* In2RhHf6 [P-62m, hexagonal]: r2SCAN 5p-projected electron count per In site in the occupied bands 2.5, centre of gravity of the occupied In 5p states with respect to the Fermi energy -2.45 eV